single Ti atom on unsupported pristine trigonal-prismatic (1H) monolayer WSe2 at 6% equibiaxial tensile strain, activated state for permeation through the membrane
functional: r2SCAN+rVV10
remark: the spin state depends on the k-mesh; the highest hop lies on one face, not in the crossing
atomic moment of titanium by Hirshfeld analysis: 2.34 μB
total spin moment of the cell: 4 μB